Simulation summary

We ran LDA+U on a N_O center (next to 1 H and 1 S) in CoH₂O₅S [C2/c, #15] (10% N doping) and found that its total spin magnetic moment of the cell is 7 Bohr magnetons and its largest single-site spin moment (m_max) is 2.970 Bohr magnetons.
When Sn substituting for Pd in Pd2In3 [P-3m1] (16.7% Sn) is calculated with DFT-LDA, the mean density of states in a window of roughly ±0.4 eV centred on EF is 0.353 states/eV per atom.
We ran DFT (r2SCAN) on Al₄Au₃MgSr₂ [C222, #21] and found that its mean density of states in a window of roughly ±0.4 eV centred on EF is 0.463 states/eV per atom.
We ran PET-OMAD-S+D3(BJ) (machine-learned potential) on Cs2Pt3Te4 [Fmmm] (remark: doubtful: it relaxed to a cell whose proportions differ from the given one's by over 8%; without LO-TO splitting) and found that its highest optical phonon frequency at Γ is 208 cm⁻¹.